When Cs2Hg3I8 [Cm] is calculated with r²SCAN+rVV10, the field gradient Vzz (Cs) is 5.15 ×10²¹ V/m², the field gradient's asymmetry (Cs) is 0.18, the quadrupole coupling size (Cs) is 0.427 MHz and the highest NQR line (Cs) is 0.091 MHz. We ran r²SCAN on S4 Sc5 Si1 [I4/m] and found that its field gradient Vzz (Si) is 0.91 ×10²¹ V/m², its field gradient's asymmetry (Si) is 0.00, its field gradient Vzz (S) is 0.55 ×10²¹ V/m², its field gradient's asymmetry (S) is 0.78, its quadrupole coupling size (S) is 0.918 MHz and its highest NQR line (S) is 0.504 MHz. When Bi1 Ni2 Sc5 [I4/mcm] is calculated with r²SCAN, the field gradient Vzz (Ni) is -2.96 ×10²¹ V/m², the field gradient's asymmetry (Ni) is 0.16, the quadrupole coupling size (Ni) is 11.6 MHz, the highest NQR line (Ni) is 5.83 MHz, the field gradient Vzz (Bi) is 0.51 ×10²¹ V/m² and the field gradient's asymmetry (Bi) is 0.00. When Al2 Sc1 Zr1 [Pmmm] is calculated with r²SCAN, the field gradient Vzz (Sc) is -1.55 ×10²¹ V/m², the field gradient's asymmetry (Sc) is 0.37, the quadrupole coupling size (Sc) is 8.24 MHz, the highest NQR line (Sc) is 1.74 MHz, the field gradient Vzz (Zr) is -3.91 ×10²¹ V/m² and the field gradient's asymmetry (Zr) is 0.35.